First-principles data

| Crystal | Case | Functional | Remark | Result |
|---|---|---|---|---|
| hydroxylated monoclinic HfO₂(1̄11) surface (2.3 terminal OH/nm², 2.3 bridging OH/nm²) | Cl atom (bonded to Ge, and to Hf of the surface) of intact adsorbed GeCl4, areal coverage of 0.76 per square nanometer | r2SCAN ΔSCF on r2SCAN+rVV10 geometries | its lab check passed, but had no case like this; at best metastable, as a reacted form is lower | Cl 2p3/2 BE (vs. E_vac of the adsorbate-free surface, one-point calibration to experiment) 203.77 eV |
| clean TiN(100) surface | Cl atom (in Cl4Ta; bonded to Ta, and to Ti of the surface; one of 4 alike) of the adsorbed product of the step TaCl5 → TaCl4* + Cl*, areal coverage of 0.86 per square nanometer | PBEsol ΔSCF on r2SCAN+rVV10 geometries | its lab check passed, but had no case like this; the product may have lower forms | EB(Cl 2p3/2) (EF = 0, calibrated to one experimental line) 199.46 eV |
| hydroxyl-covered wurtzite-type ZnO(0001) bearing 5.6 bridge-bonded OH groups per square nanometer | Cl atom (bonded to Si; accepting an H bond from O) of intact adsorbed SiH2Cl2, areal coverage of 0.92 per square nanometer | r2SCAN ΔSCF on r2SCAN+rVV10 geometries | its lab check passed, but had no case like this; the slab has an unscreened polarization field; the slab's own field lowers the top's lines by roughly 0.2 eV against the substrate's; at best metastable, as a reacted form is lower; a bond of the surface opens | Cl 2p3/2 BE (vs. E_vac of the adsorbate-free surface, one-point calibration to experiment) 201.50 eV |
| bare Co(0001) | Cl atom (bonded to W, and to Co of the surface) of intact adsorbed WCl5, coverage 1.19 per nm² | RPBE ΔSCF on r2SCAN+rVV10 geometries | its lab check passed, but had no case like this | EB(Cl 2p3/2) (EF = 0, calibrated to one experimental line) 198.81 eV |
| distorted, bare (100) slab of cubic TaN | Cl atom (bonded to Si, and to Ta of the surface; one of 3 alike) of intact adsorbed SiHCl3, areal coverage of 0.65 per square nanometer | PBEsol ΔSCF on r2SCAN+rVV10 geometries | its lab check passed, but had no case like this; the thin slab distorts; the surface is metastable, as it has a lower form; partly dissociated, with a bond stretched by over 18%; the slab is probably too thin, so it may be 0.4 eV off; at best metastable, as a reacted form is lower | EB(Cl 2p3/2) (EF = 0, calibrated to one experimental line) 199.32 eV |
| clean (101) face of TiO₂ in the anatase structure | Cl atom (bonded to Mo, and to Ti of the surface; Cl-Mo 2.86 Å, Cl-surface Ti 2.39 Å) of intact adsorbed MoOCl4, areal coverage of 0.86 per square nanometer | HSE06 ΔSCF on r2SCAN+rVV10 geometries | its lab check passed, but had no case like this; partly dissociated, with a bond stretched by over 18%; at best metastable, as a reacted form is lower | Cl 2p3/2 BE (vs. E_vac of the adsorbate-free surface, one-point calibration to experiment) 203.42 eV |
| bare Ir(111) | Cl atom (bonded to Si) of intact adsorbed SiCl2, coverage 0.98 per nm² | RPBE ΔSCF on r2SCAN+rVV10 geometries | its lab check passed, but had no case like this; at best metastable, as a reacted form is lower | EB(Cl 2p3/2) (EF = 0, calibrated to one experimental line) 198.91 eV |
| Pt(111) (clean surface) | Cl atom (bonded to Mo, and to Pt of the surface; Cl-Mo 2.37 Å, Cl-surface Pt 2.53 Å) of intact adsorbed MoO2Cl2, areal coverage of 0.94 per square nanometer | PBEsol ΔSCF on r2SCAN+rVV10 geometries | its lab check passed, but had no case like this; partly dissociated, with a bond stretched by over 18% | EB(Cl 2p3/2) (EF = 0, calibrated to one experimental line) 198.24 eV |
| adsorbate-free β-Si₃N₄(101̄0) | Cl atom (bonded to Si of the surface) of reacted SiH2Cl2 (split into ClH2Si (on N) and Cl (on Si)), areal coverage of 0.76 per square nanometer | PBEsol ΔSCF on r2SCAN+rVV10 geometries | its lab check passed, but had no case like this; other products may be lower | Cl 2p3/2 BE (vs. E_vac of the adsorbate-free surface, one-point calibration to experiment) 205.37 eV |
| clean GaAs(110) surface | Cl atom (bonded to Ti; one of 2 alike) of intact adsorbed TiCl4, areal coverage of 0.74 per square nanometer | PBEsol ΔSCF on r2SCAN+rVV10 geometries | its lab check passed, but had no case like this | Cl 2p3/2 BE (vs. E_vac of the adsorbate-free surface, one-point calibration to experiment) 203.24 eV |
| (001)-oriented monoclinic ZrO₂ after surface hydroxylation (7.5 × 10¹⁴ OH/cm² in bridging sites) | Cl atom (in Cl2HHfO; bonded to Hf; accepting an H bond from O; one of 2 alike) of the adsorbed product of the step O-HfCl3* + H2O → O-HfCl2(OH)* + HCl (earlier: HfCl4 binds at O-H and loses Cl as HCl), areal coverage of 0.93 per square nanometer | PBEsol ΔSCF on r2SCAN+rVV10 geometries | its lab check passed, but had no case like this; the product may have lower forms | Cl 2p3/2 BE (vs. E_vac of the adsorbate-free surface, one-point calibration to experiment) 203.26 eV |
| (3OH + H₂O)/AlN(0001) with one adsorbate on each top-layer Al | Cl atom (no bond to the surface; accepting 3 H bonds from O) of reacted SiH2Cl2 (split into ClH2Si (on O) and Cl (with no bond to the surface)), areal coverage of 1.00 per square nanometer | HSE06 ΔSCF on r2SCAN+rVV10 geometries | its lab check passed, but had no case like this; the slab has an unscreened polarization field; the surface is metastable, as it has a lower form; the slab's own field lowers the top's lines by roughly 0.55 eV against the substrate's; other products may be lower | Cl 2p3/2 BE (vs. E_vac of the adsorbate-free surface, one-point calibration to experiment) 202.27 eV |
| bare GaN(10-10) | Cl atom (bonded to Cl, and to Ga of the surface) of intact adsorbed Cl2, coverage 1.01 per nm² | r2SCAN ΔSCF on r2SCAN+rVV10 geometries | its lab check passed, but had no case like this; at best metastable, as a reacted form is lower; less sure, as electrons probably drifted into a level that the hole pulls down | Cl 2p3/2 BE (vs. E_vac of the adsorbate-free surface, one-point calibration to experiment) 204.71 eV |
| W(110) surface with a 1/2 ML (2×1) oxygen overlayer in threefold sites | Cl atom (in Cl3Hf; bonded to Hf, and to 2 W of the surface) of the adsorbed product of the step HfCl4 → HfCl3* + Cl*, areal coverage of 0.88 per square nanometer | RPBE ΔSCF on r2SCAN+rVV10 geometries | its lab check passed, but had no case like this; the product may have lower forms | EB(Cl 2p3/2) (EF = 0, calibrated to one experimental line) 198.98 eV |
| clean InAs(110) surface | Cl atom (in Cl3Ti; bonded to Ti; one of 3 alike) of the adsorbed product of the step TiCl4 → TiCl3* + Cl*, areal coverage of 0.64 per square nanometer | HSE06 ΔSCF on r2SCAN+rVV10 geometries | its lab check passed, but had no case like this; the product may have lower forms | Cl 2p3/2 BE (vs. E_vac of the adsorbate-free surface, one-point calibration to experiment) 204.27 eV |
| Ge(100)-(2×1):H,OH with one of each on every dimer and all OH along the same edge of the row | Cl atom (in ClF, which has no bond to the surface; bonded to F) of reacted ClF3 (split into ClF (with no bond to the surface) and 2 × F (on Ge)), areal coverage of 0.78 per square nanometer | HSE06 ΔSCF on r2SCAN+rVV10 geometries | other products may be lower; less sure, as electrons probably drifted into a level that the hole pulls down; a charge-transfer final state, so the main line may lie higher | Cl 2p3/2 BE (vs. E_vac of the adsorbate-free surface, one-point calibration to experiment) 204.77 eV |
| (2×1)-reconstructed bare diamond(100) surface with unbuckled dimers | Cl atom (in BCl2; bonded to B; one of 2 alike) of reacted BCl3 (split into BCl2 (on C) and Cl (on C)), areal coverage of 0.99 per square nanometer | PBEsol ΔSCF on r2SCAN+rVV10 geometries | its lab check passed, but had no case like this; other products may be lower | Cl 2p3/2 BE (vs. E_vac of the adsorbate-free surface, one-point calibration to experiment) 205.54 eV |
| hydroxyl-terminated α-Al₂O₃(0001) at a bridging OH coverage of 15.3 nm⁻² | Cl atom (in Cl4Si2; bonded to Si; accepting an H bond from O; one of 3 alike) of the adsorbed product of the step O-H* + O-Si(SiCl3)Cl2* → (O)2Si(SiCl3)Cl* + HCl (earlier: Si2Cl6 binds at O-H and loses Cl as HCl; SiCl3 = trichlorosilyl), areal coverage of 0.73 per square nanometer | HSE06 ΔSCF on r2SCAN+rVV10 geometries | its lab check passed, but had no case like this; the product may have lower forms | Cl 2p3/2 BE (vs. E_vac of the adsorbate-free surface, one-point calibration to experiment) 204.37 eV |
| 0.25 ML O(hcp)/Ru(0001)-(2×2) | Cl atom (bonded to 3 Ru of the surface; one of 2 alike) of reacted SiMeCl3 (split into CH3ClSi (on O and Ru) and 2 × Cl (on Ru)), areal coverage of 0.99 per square nanometer | RPBE ΔSCF on r2SCAN+rVV10 geometries | its lab check passed, but had no case like this; other products may be lower | EB(Cl 2p3/2) (EF = 0, calibrated to one experimental line) 198.55 eV |
| Ta(110) (clean surface) | Cl atom (bonded to 3 Ta of the surface) of the adsorbed product of the step AlCl3 → AlCl2* + Cl*, areal coverage of 0.81 per square nanometer | RPBE ΔSCF on r2SCAN+rVV10 geometries | its lab check passed, but had no case like this; the product may have lower forms | EB(Cl 2p3/2) (EF = 0, calibrated to one experimental line) 199.75 eV |
| OH-terminated α-cristobalite SiO₂(101) bearing 4.9 single Si–OH groups per square nanometer | Cl atom (in Cl3V; bonded to V) of the adsorbed product of the step O-H* + VCl4 → O-VCl3* + HCl, areal coverage of 0.61 per square nanometer | r2SCAN ΔSCF on r2SCAN+rVV10 geometries | its lab check passed, but had no case like this; the product may have lower forms | Cl 2p3/2 BE (vs. E_vac of the adsorbate-free surface, one-point calibration to experiment) 204.17 eV |
| clean C54 TiSi₂(001) surface | Cl atom (bonded to Mo, and to Ti of the surface; one of 4 alike) of intact adsorbed MoCl5, areal coverage of 0.64 per square nanometer | PBEsol ΔSCF on r2SCAN+rVV10 geometries | its lab check passed, but had no case like this; the thin slab distorts; the surface is metastable, as it has a lower form; at best metastable, as a reacted form is lower | EB(Cl 2p3/2) (EF = 0, calibrated to one experimental line) 198.64 eV |
| Rh(111) (clean surface) | Cl atom (bonded to W, and to 2 Rh of the surface; one of 2 alike) of intact adsorbed WCl6, areal coverage of 1.01 per square nanometer | r2SCAN ΔSCF on r2SCAN+rVV10 geometries | its lab check passed, but had no case like this; at best metastable, as a reacted form is lower | EB(Cl 2p3/2) (EF = 0, calibrated to one experimental line) 199.01 eV |